orthorhombic Mn2Ti2H (space group Imma, no. 74) by r²SCAN => largest atomic moment 2.70 μB, magnetisation 0.16 T, size of the spin polarisation at Fermi level 7 %
tetragonal Cu3Ba2O4Br2 (space group P4/mmm, no. 123) by r²SCAN+rVV10 => largest atomic moment 0.63 μB, size of the spin polarisation at Fermi level 51 %
monoclinic CrVH3 (space group Cm, no. 8) by r²SCAN => largest atomic moment 2.40 μB, magnetisation 0.00 T, size of the spin polarisation at Fermi level 0.0 %, lead of parallel spins over the best other order -127 meV per magnetic atom
LaCo2Zn2 (space group I4/mmm) by GGA-PBE => largest atomic moment 0.82 μB, magnetisation 0.00 T, size of the spin polarisation at Fermi level 0.0 %, lead of parallel spins over the best other order -12 meV per magnetic atom
cubic PtFe3Ba4O12 (space group Im-3, no. 204) by GGA-PBE => largest atomic moment 2.83 μB, magnetisation 0.55 T, size of the spin polarisation at Fermi level 84 %, lead of parallel spins over the best other order 50 meV per magnetic atom
tetragonal Fe8As (space group I4/mmm, no. 139) by r²SCAN => largest atomic moment 2.86 μB, magnetisation 2.31 T, size of the spin polarisation at Fermi level 47 %, lead of parallel spins over the best other order 118 meV per magnetic atom
orthorhombic U2O2Cl5 (space group Cmcm, no. 63) by r²SCAN => largest atomic moment 1.61 μB, magnetisation 0.00 T, lead of parallel spins over the best other order -5 meV per magnetic atom
monoclinic WZrI7 (space group Cm, no. 8) by r²SCAN+rVV10 => largest atomic moment 1.60 μB, magnetisation 0.00 T, lead of parallel spins over the best other order -71 meV per magnetic atom
tetragonal EuLi2GeS4 (space group I-42m, no. 121) by r²SCAN+rVV10 (remark: the magnetic order is undecided) => largest atomic moment 6.86 μB, magnetisation 0.00 T, lead of parallel spins over the best other order 0.0 meV per magnetic atom
cubic ZnTi (space group Fd-3m, no. 227) by r²SCAN => largest atomic moment 1.50 μB, magnetisation 0.72 T, size of the spin polarisation at Fermi level 58 %, lead of parallel spins over the best other order 174 meV per magnetic atom
rhombohedral MoRbN2 (space group R-3m, no. 166) by GGA-PBE => largest atomic moment 0.40 μB, magnetisation 0.00 T, size of the spin polarisation at Fermi level 0.0 %, lead of parallel spins over the best other order -1 meV per magnetic atom
filled skutterudite LaFe4As12 (space group Im-3) by r²SCAN => largest atomic moment 0.37 μB, magnetisation 0.04 T, size of the spin polarisation at Fermi level 97 %, lead of parallel spins over the best other order 4 meV per magnetic atom; vs measured: saturation moment per atom 0.0071 μB (filled skutterudite, polycrystal)
D03-ordered CoFe3 by GGA-PBE => largest atomic moment 2.65 μB, magnetisation 2.35 T, size of the spin polarisation at Fermi level 18 %, lead of parallel spins over the best other order 227 meV per magnetic atom; vs measured: CoFe3 (phase not stated): saturation magnetisation 2.504 T (298 K)
monoclinic Cr5SBr8 (space group C2/m, no. 12) by r²SCAN => largest atomic moment 3.53 μB, magnetisation 0.00 T, lead of parallel spins over the best other order -43 meV per magnetic atom
cubic ZnBeNi2 (space group Fm-3m, no. 225) by r²SCAN => largest atomic moment 0.18 μB, magnetisation 0.09 T, size of the spin polarisation at Fermi level 25 %, lead of parallel spins over the best other order 4 meV per magnetic atom
Na4Ni3MnO8 (space group R-3m) by PBE+U => largest atomic moment 2.85 μB, magnetisation 0.48 T, size of the spin polarisation at Fermi level 100 %, lead of parallel spins over the best other order 4 meV per magnetic atom
tetragonal Ir2UAs2 (space group P4/nmm, no. 129) by GGA-PBE => largest atomic moment 2.15 μB, magnetisation 0.00 T, size of the spin polarisation at Fermi level 0.0 %, lead of parallel spins over the best other order 0.0 meV per magnetic atom
hexagonal Mn2SbTe (space group P-6m2, no. 187) by r²SCAN (remark: the magnetic order is undecided) => largest atomic moment 4.21 μB, magnetisation 0.00 T, size of the spin polarisation at Fermi level 0.0 %, lead of parallel spins over the best other order -2 meV per magnetic atom
hexagonal Sn3Rh2CoGd3 (space group P-62m, no. 189) by r²SCAN => largest atomic moment 7.09 μB, magnetisation 1.38 T, size of the spin polarisation at Fermi level 7 %, lead of parallel spins over the best other order 5 meV per magnetic atom
monoclinic Cr2AlNa3O6 (space group C2/m, no. 12) by r²SCAN+U => largest atomic moment 2.44 μB, magnetisation 0.00 T, lead of parallel spins over the best other order -21 meV per magnetic atom
orthorhombic Cr2ScK4F12 (space group Fdd2, no. 43) by r²SCANh => largest atomic moment 3.10 μB, magnetisation 0.00 T, lead of parallel spins over the best other order -7 meV per magnetic atom
rhombohedral CrF2 (space group R-3, no. 148) by r²SCAN+U+rVV10 => largest atomic moment 3.07 μB, magnetisation 0.00 T, lead of parallel spins over the best other order -5 meV per magnetic atom; vs measured: CrF2 (P21/c): ordered moment 3.96 μB (for Cr, 4.2 K)
triclinic CoMnC3N3 (space group P-1, no. 2) by r²SCAN => largest atomic moment 3.94 μB, magnetisation 0.11 T, size of the spin polarisation at Fermi level 12 %, lead of parallel spins over the best other order -33 meV per magnetic atom
triclinic Cs3NiO6 (space group P-1, no. 2) by r²SCAN+U (remark: the magnetic order is undecided) => largest atomic moment 0.79 μB, magnetisation 0.03 T, lead of parallel spins over the best other order -4 meV per magnetic atom